Calculated properties

According to DFT-r2SCAN, a substitutional B impurity at the Ga site paired with the Be interstitial in GaN (charge +2, Cs symmetry, local vibrational mode: the 12th highest of 13, shared by the defect's Be and B, in a phonon gap) has a fraction of the mode's kinetic energy localized on the defect's Be atom of 0.34, a fraction of the mode's kinetic energy localized on the defect's B atom of 0.17, a normalized kinetic energy distribution (KED) weight in the mode for a neighboring N atom 1.55 Å away from the defect's B of 0.10, a normalized kinetic energy distribution (KED) weight in the mode for a neighboring N atom 1.56 Å away from the defect's B of 0.09, a kinetic energy fraction of the mode localized on a Ga neighbor at 2.46 Å from the defect Be of 0.04 and a kinetic energy fraction of the mode localized on a Ga neighbor at 2.45 Å from the defect Be of 0.04.
According to r²SCAN+rVV10 on rev-vdW-DF2 geometries, an ordered monolayer of the thiol C6H6S (R-SH → RS* + ½ H2, R = phenyl) on bare NiAl(110) (remark: this kind of calculation missed its lab check) has a preferred areal density based on per-molecule energy (3.46 versus 4.33) of 4.33 molecules/nm².
According to rev-vdW-DF2, Al(C2H5)3Cl adsorbed on Al/Cu-terminated θ-CuAl2(101) has a shortest interfacial Cl–Al bond, adsorbate Cl to surface Al of 2.27 angstrom, a longest aluminum-carbon bond length in the adsorbate of 2.02 angstrom, a maximum C–C bond distance in the adsorbate of 1.54 angstrom and a r(Al–Cl) within the adsorbate of 2.53 angstrom.
According to HSE06-D3(BJ)//r²SCAN+rVV10 with a CCSD(T) cluster correction, the etch step (*O)3SiF + CF2(g) → (*O)2SiF-CF2-*O (CF2 inserting into the Si-O back bond) on OH-terminated amorphous SiO₂ (4.1 OH nm⁻²) (before the step the site Si has bonds of 1.58 (to F) and 1.60, 1.61 and 1.63 Å (to O), of which the 1.60 Å one breaks, 1.45 nm² slab cell) (remark: not checked against measurements; one patch of a glass that a learned potential made; one site of one small amorphous model; the reference surface relaxed to a lower form; the surface is metastable, as it has a lower form) has a reactant adsorption energy (negative if bound) of -0.12 eV and an energy of reaction (infinitely separated reactants to product) of -0.11 eV.
According to RPBE//rev-vdW-DF2, the reaction CH3CH2OH* + F* → CH3CH2O* + HF* on Ru(0001) precovered with 11.8 F per nm² (1.02 nm² cell) (remark: it binds differently on the clean surface) has a ΔEa,app (covered − clean), with gas-phase reference states of 1.57 eV.
At the r²SCAN+rVV10 level, bare ZrN(100) following chlorine adsorption, 7.2 × 10¹⁴ cm⁻² Cl added (0.84 nm² surface cell) (remark: from a provisional projection) shows an initial mean ICOHP of intact Zr–N backbonds, surface Zr later bonded to 1 added Cl of -3.68 eV and a mean ICOHP of the intact Zr–N back bonds after modification, for surface Zr bonded to 1 added Cl of -3.32 eV.
According to DFT-r2SCAN, substitutional Mn on Ni sites at the Σ11 (113)[11̄0] symmetric tilt grain boundary of fluorite-type NiSi₂ (lowest-energy site, one solute atom per 0.72 nm²) has a solute-to-nearest-Si distance for the Mn solute of 2.36 angstrom, a Q_Bader(Mn solute) of -0.12 e, a Hirshfeld spin moment of the Mn solute of 0.89 Bohr magnetons and an atomic volume of the Mn solute (Voronoi) of 12.2 Å^3.
At the DFT-r2SCAN level, an O atom (bonded to 4 In; 3.60 Å from the defect) at an O vacancy holding one H (charge -1; as H on metal; the missing O was bonded to 3 In and 1 Ga; nearest metals Ga at 1.7 Å, In at 1.9 Å, In at 2.4 Å, In at 2.5 Å and In at 3.6 Å) in amorphous In-Ga-O with In:Ga = 3:1 (remark: not checked against measurements; a learned potential made the glass; it may ionize in a larger cell; metals trap two of the electrons, and in HSE06 such forms are almost never as stable as charge +1; without the cell's charged background, about 0.2 eV higher per unit of positive charge; with the core hole its sign may differ) shows an initial-state O 1s core-level binding energy shift relative to the O average in the defect-free film of -0.04 eV and a ΔEB(O 1s, initial state) with respect to the same site in the defect-free cell of -0.23 eV.
At the r²SCAN+rVV10 on rev-vdW-DF2 geometries level, an ordered monolayer of the alkene C8H7F9 (Si-H* + R-CH=CH2 → Si-CH2CH2R*, R = 1H,1H,2H,2H-perfluorohexyl) on Si(111):H (1 H per topmost Si) (3.13 molecules/nm², 2 per cell) (remark: not checked against measurements) shows a reaction energy per molecule relative to the uncoated surface and gas-phase molecules (negative = favorable) of -1.97 eV.
At the optB88-vdW//rev-vdW-DF2 level, CoCl_ad on the CoAl(110) facet terminated by both Al and Co and already bearing Cl adatoms at an areal density of 6.6 nm⁻² (surface cell area 0.91 nm²) (remark: the same calculation in rev-vdW-DF2 missed its lab check on clean surfaces; the program warned about an electronic state) shows a ΔE_ads relative to the clean surface (positive = weaker adsorption) of 0.84 eV.
At the HISS level, Au on Hf's site in HfZrO4 in Pc (net spin 0 μB at charge -1 and 1 μB at charge -2) (remark: the host also self-traps holes; such values missed their lab check) shows a FWHM at 0 K of the luminescence from hole capture by a centre of charge -2 of 0.62 eV.
According to DFT-r2SCAN, P63mc ZnO containing 2.6×10²¹ cm⁻³ of P_Zn substitutional defects (6.25% of Zn sites) (periodic array of neutral dopants, undoped r2SCAN lattice, site symmetry m, no SOC) (remark: not checked against measurements; one dopant per cell can't show mixed charge states) has a ratio of free-electron concentration to dopant concentration of 1.
At the LAK on r²SCAN geometries level, a Ga atom (bonded to 4 O at 1.82 to 1.85 Å) in amorphous In-Ga-Zn oxide (In:Ga:Zn = 2:3:1) (defect-free, quenched sample 4) (remark: such values missed their lab check; a learned potential made the glass) shows a C_Q(⁷¹Ga) of -5.3 MHz.
At the r²SCAN+rVV10//rev-vdW-DF2 level, splitting of BH₂OC(CH₃)(CHC(CH₃)(O))* on Co(0001) into co-product adsorbates acetylacetonate (acac*) and BH₂* (acac: acetylacetonate) (remark: the same calculation in rev-vdW-DF2 missed its lab check; a lower, chelated state may have been missed) shows an energy barrier for the surface reaction from the adsorbed initial state of 0.87 eV.
According to r²SCAN molecular dynamics, the recoil ejection of HfF from the surface of hydroxylated monoclinic HfO2(001), with 7.6 bridging OH per nm², then modified (OH replaced by F: 0.9 per nm²) (E_kick = 17.99 eV away from the surface along its normal, on HfF as a whole incl. bridging ligands, single run, 5 Hf-O and 1 F-Hf anchoring bonds, Hf 1.75 Å below the topmost atom, 1.06 nm² cell, 0 K, fragment tracked as kicked atoms with attached ligands, dissociated ones removed) (remark: may be off, as the trajectory didn't conserve energy well) has a magnetic moment within the departing fragment's atomic spheres at 136.3 fs of 0.00 Bohr magnetons, a magnetic moment within the departing fragment's atomic spheres at 174.91 fs of 0.00 Bohr magnetons, a magnetic moment within the departing fragment's atomic spheres at 212.19 fs of 0.00 Bohr magnetons, a magnetic moment within the departing fragment's atomic spheres at 255.49 fs of 0.00 Bohr magnetons, a magnetic moment within the departing fragment's atomic spheres at 302.3 fs of 0.00 Bohr magnetons and a magnetic moment within the departing fragment's atomic spheres at 355.9 fs of 0.00 Bohr magnetons.
According to DFT-PBEsol, CdTe in F4̄3m (pure shear stress on the (001) plane in the [110] direction) has a τ_true(γ = 1.4%) of 0.28 GPa, a τ_true(γ = 3.5%) of 0.69 GPa, a τ_true(γ = 7%) of 1.39 GPa, a τ_true(γ = 10.5%) of 2.03 GPa, a τ_true(γ = 14%) of 2.65 GPa and a τ_true(γ = 17.5%) of 3.19 GPa.
At the RPBE level, RuSi in Pm3̄m (pure shear stress on the (110) plane in the [11̄1] direction) shows a τ_true(γ = 1.4%) of 1.58 GPa, a τ_true(γ = 3.5%) of 4.05 GPa, a τ_true(γ = 7%) of 8.29 GPa and a τ_true(γ = 10.5%) of 12.1 GPa.
At the r²SCAN ΔSCF on r²SCAN+rVV10 geometries level, a C atom (in a molecule with no bond to the surface; bonded to O and 2 C; one of 2 alike) of intact adsorbed acetylacetone (enol) on hydroxylated α-Al₂O₃(0001) surface with 15.3 bridging OH groups per nm² (θ = 0.73 nm⁻²) (remark: not checked against measurements) shows an initial-state part of the C 1s shift (relative to C bonded to O and 2 C in gaseous Hacac, C-O 1.25 Å, C-C 1.43 to 1.50 Å) of 0.04 eV.
According to transition-state theory on PBEsol, one adsorbed magnesium atom at a step with a triangular microfacet (B type) on the (111) surface of palladium (remark: the same calculation in r2SCAN+rVV10 missed its lab check on barriers; the program warned about an electronic state; the prefactor is assumed, and may be tenfold off) has a rate constant k(25 °C) per path for descent of the step by the exchange mechanism of 1.1e+06 s⁻¹, a rate constant k(100 °C) per path for descent of the step by the exchange mechanism of 2.1e+07 s⁻¹, a rate constant k(250 °C) per path for descent of the step by the exchange mechanism of 6.3e+08 s⁻¹ and a rate constant k(400 °C) per path for descent of the step by the exchange mechanism of 4.2e+09 s⁻¹.
At the PBEsol ΔSCF on r²SCAN+rVV10 geometries level, a Zr atom (in Cl2Zr; bonded to 2 Cl, and to 3 O of the surface) of the adsorbed product of the step O-H* + O-ZrCl3* → (O)2ZrCl2* + HCl (earlier: ZrCl4 binds at O-H and loses Cl as HCl) on OH-terminated amorphous InGaZnO₄ (6.9 OH nm⁻²) (θ = 0.86 nm⁻²) (remark: not checked against measurements; one small patch, and a learned potential made the glass; the surface is metastable, as it has a lower form; the product may have lower forms; less sure for a transition metal in a compound) shows a zirconium 3d5/2 core-electron binding energy shift (ΔCEBE) from Zr bonded to 4 Cl in gaseous ZrCl₄ of -3.42 eV.
According to DFT-PBEsol, antisite disorder in RuAl in Pm-3m (long-range order parameter 0.51, where 1 is ordered and 0 random, begun with parallel moments) (remark: relaxed without spin) has a N(EF) of 0.58 states/(eV atom) and a total energy per atom referenced to the perfect lattice of 0.255 eV/atom.
At the r²SCAN+rVV10 level, the band of the C-H stretch of CH bonded to two C and two W (mixed with the C-H stretch of CH bonded to two C and W; 2 modes per cell) at the reacting site after the step RuCp2 → Ru(C5H5)* + C5H5* on bare W(110) (1.1 nm² cell) (remark: not checked against measurements; the product may have lower forms) shows an out-of-plane IR intensity per cell of 0.1 km/mol.
At the DFT-r2SCAN level, a missing germanium atom near the interface of pseudomorphic Si₀.₅Ge₀.₅ on Si(001) (d = 2.1 Å from interface 1 into Si₀.₅Ge₀.₅, NN: 4 Si) (remark: one site in one model; shallow levels aren't counted; a nearby site is lower; a lower state of another sort isn't counted) shows a charge state with minimum formation energy at the Si₀.₅Ge₀.₅ VBM of 0.00 e and a q(EF = E_CBM), Si₀.₅Ge₀.₅ of -2 e.
According to rev-vdW-DF2//r²SCAN+rVV10, the reaction OH* + tBuOH → OtBu* + H2O (surface group's replacement) on hydroxylated anatase-phase TiO₂ (001), terminal OH site density 4.7 per nm² (1.28 nm² surface cell) (remark: not checked against measurements) has an adsorption energy before reaction (negative if bound) of -0.88 eV, an overall reaction energy, from separated reactants to separated products of -0.36 eV, a pre-desorption reaction energy, from separated reactants to adsorbed products of -0.57 eV and an energy required to desorb the gaseous product of 0.21 eV.
At the rev-vdW-DF2 level, the reaction Ir(cod)(Cp)* → Ir(cyclo[CCHCHCHCH])(cod)* + H* on Ir(211) precovered with 1.6 (Cp) per nm² (1.82 nm² cell, cod: 1,5-cyclooctadiene) (remark: this method missed its lab check on clean surfaces' barriers; the barrier may be far too high, as the path may not begin at the reactant's lowest pose; any barrier to entering the layer is left out) shows a transition-state energy referenced to the vapor-phase reactant of -2.21 eV.
According to harmonic transition-state theory on optB88-vdW//rev-vdW-DF2, the reaction Mo(C6H6)2* → Mo(cyclo[CCHCHCHCHCH])(C6H6)* + H* on Mo(321) precovered with 10.8 O per nm² (surface cell area 1.67 nm²) (remark: the same calculation in rev-vdW-DF2 missed its lab check on clean surfaces' barriers; any barrier to entering the layer is left out; may be too fast, as any rise to the separated fragments isn't counted) has a log10 of the unblocked reaction probability per gas-surface encounter at 300 °C (no blocking by the layer) of 0.0.
According to DD-PBE0 on HSE06 geometries, a substitutional P impurity at the Si site paired with a C monovacancy in 3C-SiC (3C polytype, charge +2, spin 1/2, about C3v symmetry, nucleus: Si with 3 C at 1.84 to 1.86 Å, 3.27 Å from the atom with the most spin, mean of 3 alike) has an atomic spin population (Voronoi partitioning) of 0.080 electrons.
According to binary-encounter-Bethe (BEB) theory on G0W0 levels//ωB97X-D3(BJ), gaseous Hf(CF3)(NMe2)3 (name: tris(dimethylamido)(trifluoromethyl)hafnium) (remark: not checked against measurements) has a σ_ion (total, electron impact, 10 eV) of 0.593 Å², a σ_ion (total, electron impact, 12 eV) of 1.81 Å², a σ_ion (total, electron impact, 15 eV) of 4.52 Å², a σ_ion (total, electron impact, 20 eV) of 11.6 Å², a σ_ion (total, electron impact, 30 eV) of 22.6 Å² and a σ_ion (total, electron impact, 50 eV) of 32.2 Å².
At the PW6B95-D3(BJ)//ωB97X-D3(BJ) level, the pre-reaction complex of the gas-phase protolysis InF₃ + (CH₃)₃CNH₂ → In((CH₃)₃CNH)F₂ + HF (multiplicity = 1) (remark: not checked against measurements) shows a H − H(separated reactants) at 298 K of -161.2 kJ mol⁻¹.
According to RPBE + defect scattering theory, N at a vacancy of Au near Au on Al's site in AuAl in P2₁/m (replacing one 2e Al atom whose nearest neighbor is Au at 2.59 Å, cell with β = 92°) (remark: not checked against measurements; may depend on the cell's size; probably only metastable against splitting into two defects) has a direction-averaged residual resistivity per atomic percent in the dilute limit of 31.5 μΩ cm per at.%.
According to PBEsol (partly with r²SCAN force constants) + T-matrix and Boltzmann transport, a substitutional Cl impurity at the N site in c-BN (neutral, defect concentration 1 × 10²⁰ cm⁻³) (remark: the same calculation in r2SCAN missed its lab check; from a small supercell, whose images affect the defect strongly) has an avg. phonon-defect scattering rate (ΔIFC only, f = 3 THz) of 0.22 ns⁻¹, an avg. phonon-defect scattering rate (ΔIFC only, f = 4 THz) of 0.75 ns⁻¹, an avg. phonon-defect scattering rate (ΔIFC only, f = 6 THz) of 4.7 ns⁻¹, an avg. phonon-defect scattering rate (ΔIFC only, f = 8 THz) of 24 ns⁻¹, an avg. phonon-defect scattering rate (ΔIFC only, f = 12 THz) of 140 ns⁻¹ and an avg. phonon-defect scattering rate (ΔIFC only, f = 16 THz) of 160 ns⁻¹.
According to DFT-r2SCAN, Si₃Ge (P-4m2) with a substitutional Zn concentration of 7.5×10²⁰/cm³ (6.25% of Ge lattice sites) (ordered alloy, neutral dopants in a periodic supercell, undoped r2SCAN lattice parameters, -42m site symmetry) (remark: not checked against measurements) has an average Zn nearest-neighbor distance of 2.373 angstrom, a magnitude of the Zn off-centring from the lattice site of 0.00 angstrom and an average bond length of the replaced host atom before doping of 2.396 angstrom.